Simulation summary

Cu2CrS4 [I-42m]
functional: rev-vdW-DF2
remark: doubtful: the gap is so narrow that the bands may be inverted
CBM effective mass: 1.47 m_0

YbMn2Sn2 [I4/mmm], on the lattice of YbMn2Ge2
functional: MS-B86bl
remark: 4f moments left out
density of states N(E) averaged over approximately EF ± 0.2 eV: 0.509 states/eV per atom
spin polarisation near the Fermi level: -35.03 %
maximum site-projected spin moment: 2.390 Bohr magnetons

Mn3Ta5 [P4/mmm, tetragonal]
functional: MACE-MPA-0 (machine-learned potential)
elastic tensor component C44: 102.2 GPa
Poisson's ratio (Voigt–Reuss–Hill average): 0.332
aggregate compressional wave velocity VP: 5.196 km s⁻¹
isotropic aggregate VS: 2.608 km s⁻¹
Debye temperature from elastic constants: 350.5 K

RuCuAl [Imma, orthorhombic], -0.5% uniaxial strain along [001]
functional: DFT-PBEsol
density of states N(E) averaged over approximately EF ± 0.2 eV: 0.830 states/eV per atom
spin polarisation near the Fermi level: -16.48 %
maximum site-projected spin moment: 0.464 Bohr magnetons
energy difference ΔE with respect to the unstrained lattice: 0.292 meV per atom
uniaxial normal stress (compression negative): -1.291 GPa

Zn4TeSSe2 [Cm, monoclinic], +2.4% uniaxial strain along [010], other dimensions held
functional: DFT-r2SCAN
energy difference ΔE with respect to the unstrained lattice: 4.053 meV per atom
uniaxial normal stress (compression negative): 2.360 GPa

Y4Hf3Si3O18 [Cm, monoclinic], on the lattice of Y4Hf3Ti3O18
functional: vdW-DF3-opt1
CBM effective mass: 1.08 m_0

Hg4ZnSeTe4 [R3m, rhombohedral], -0.5% uniaxial strain along [0001]
functional: DFT-r2SCAN
energy difference ΔE with respect to the unstrained lattice: 0.151 meV per atom
uniaxial normal stress (compression negative): -0.282 GPa

IrCu11 [C2/m]
functional: DFT-HSE06
density of states N(E) averaged over approximately EF ± 0.4 eV: 0.261 states/eV per atom